Calculated properties

r2SCAN with half a core hole run on a-GaZnO (Ga:Zn = 1:1), O atom (neighbours Ga at 1.83 Å (which has 4 O), Zn at 1.93 Å (4 O), Zn at 1.97 Å (5 O)), defect-free quenched configuration #1, spectral broadening 1 eV, measured ZnO peak used as the energy calibration standard (remark: not checked against measurements; a learned potential made the glass) finished: O K-edge XAS peak cross-section (1st of 2 peaks) = 1.25 Mb, cross section at the 2nd of 2 maxima in the O K-edge NEXAFS = 1.17 Mb
r2SCAN molecular dynamics run on fluorinated monoclinic HfO2(-111), with 18.3 F per nm², one impact of a neutral 50 eV Xe atom, incident along the normal, aimed at a point 0.1 Å from the highest Hf atom, on a line that passes 0.54 Å from F 1.8 Å above the top and 0.10 Å from Hf at the top, slab at 0 K (remark: not checked against measurements; a longer run might end differently; one trajectory, not a mean) finished: number of lost slab bonds between the atoms that remain, after relaxing = 13, post-relaxation number of new bonds between the remaining slab atoms = 7
CCSD(T)//ωB97X-D3(BJ) run on the gas-phase dissociative ionization e⁻ + SiMe3(tBu) → SiMe3 + tBu⁺ + 2 e⁻ (remark: not checked against measurements) finished: thermochemical reaction threshold ΔE(0 K) = 10.40 eV
PBEsol on rescaled r2SCAN geometries run on Ir [Fm3̄m], free-standing [111] NW (diameter 0.44 nm), alternative magnetic configuration, 7 atoms per period, site moments of up to 0.79 μ_B totaling 4.14 μ_B finished: relative energy per cell of 7 atoms (reference spin state: largest moment 1.41 μB, sum of moments 7.3 μB) = 0.061 eV